Computed values

Task: estimate the r2SCAN result for normal Si-O bond near the interface of a-La$_2$O$_3$ on a-SiO$_2$ (2.7 Å into the amorphous SiO2 from interface 1, total charge 0, reaction: Si-O + NH3 → Si-NH2 + H-O) (remark: one path at one site in one model; not checked against measurements).
Answer: E$_{IS}$ relative to neutral site + NH$_3$(g) -0.50 eV, relative energy of the transition state (zero: separated neutral site and NH$_3$ gas molecule) 2.14 eV and final-state energy relative to the isolated neutral site and gas-phase NH$_3$ -0.45 eV

Task: estimate the r2SCAN+rVV10 result for a normal Si-O bond close to the Si(001)/SiO$_2$ interface (0.7 Å into the amorphous SiO2 from interface 1, total charge 0, reaction: Si-O + NH3 → Si-NH2 + H-O) (remark: one path at one site in one model; the bonds that change differ from those named; not checked against measurements).
Answer: E$_{IS}$ relative to neutral site + NH$_3$(g) -0.66 eV and final-state energy relative to the isolated neutral site and gas-phase NH$_3$ 0.98 eV